According to DFT-PBEsol, the (110) face of CsCl-type YIr (d_slab = 9.6 Å) (remark: doubtful) has a density of states within about 0.2 eV of the Fermi energy of 0.511 states/eV per atom.
At the BLYP level, the (100) face of YTiSi (space group P4/nmm, #129) (d_slab = 6.1 Å) shows a density of states within about 0.2 eV of the Fermi energy of 1.172 states/eV per atom, a spin polarisation in the vicinity of the Fermi level of 5.10 % and a maximum atom-resolved spin moment of 0.532 Bohr magnetons.
According to DFT-r2SCAN, a (100) surface slab of VO2 (around 11 angstroms thick, outermost oxygen swapped out for sulfur) has a density of states within about 0.2 eV of the Fermi energy of 0.358 states/eV per atom, a spin polarisation in the vicinity of the Fermi level of 85.54 % and a maximum atom-resolved spin moment of 1.074 Bohr magnetons.
According to DFT-PBE, VCoCuAl (space group P4mm, #99) has a density of states within about 0.2 eV of the Fermi energy of 0.834 states/eV per atom, a mean magnitude of the group velocity on the Fermi surface of 2.337 10⁵ m/s, a spin polarisation in the vicinity of the Fermi level of -8.45 % and a maximum atom-resolved spin moment of 0.456 Bohr magnetons.
At the vdW-DF-C09 level, a sheet of LaZrBr2 (space group R3m) (1 layer) shows a density of states within about 0.2 eV of the Fermi energy of 1.154 states/eV per atom.
At the DFT-PBE level, HfNbCN (space group P4/mmm, #123) shows a density of states within about 0.2 eV of the Fermi energy of 0.367 states/eV per atom and a mean magnitude of the group velocity on the Fermi surface of 7.688 10⁵ m/s.
At the DFT-r2SCAN level, TiCoCuAl (space group Pmm2) shows a density of states within about 0.2 eV of the Fermi energy of 0.713 states/eV per atom and a mean magnitude of the group velocity on the Fermi surface of 3.306 10⁵ m/s.
At the r²SCAN+D3(BJ) level, the (110) surface of CsCl-type LiAg (space group Pm-3m) (8.9 Å film) shows a density of states within about 0.2 eV of the Fermi energy of 0.294 states/eV per atom.